DFT results

- wurtzite ZnO, O vacancy migration, charge state +2: RPA+ on r2SCAN's orbitals (remark: not checked against measurements) migration energy for a next-nearest-neighbour jump of 3.24 Å 1.31 eV
- GeO2, In migration by the interstitial mechanism, α-quartz, charge +3: DFT-HSE06 (remark: this method missed its lab check) activation energy for migration along [0 0 1] 0.42 eV